[PET-OMat-S (machine-learned potential)] GaBP2 (space group P3m1): shear modulus (VRH average) = 74.31 GPa, Hill-averaged Young's modulus = 179.3 GPa, elastic stiffness c11 = 183.5 GPa, elastic stiffness c12 = 50.97 GPa, elastic stiffness c13 = 42.15 GPa, elastic stiffness c33 = 294.5 GPa
[DFT-PBE] indium antimonide (InSb), film, in (110) orientation,, thickness ~11 Å, P replacing the outermost Sb atoms: E_vac − E_VBM = 4.71 eV
[DFT-HSE06] gallium(II) sulfide (GaS), atomically thin sheet: E_vac − E_VBM = 6.73 eV
[DFT-r2SCAN] V2CdMnO7 (space group C2) (remark: doubtful): mh* (harmonic average over directions) = 1.923 m_e